First-principles data

Compound & Case & Theory & Mean separation of the defect's boron atom from 4 neighbouring nitrogen atoms [Å] \\
\hline
aluminum nitride (AlN) & Hf replacing Al neighboring B replacing Al (Hf_Al–B_Al), defect charge +1, C1 point symmetry & PBEsol at r2SCAN's lattice & 1.657 \\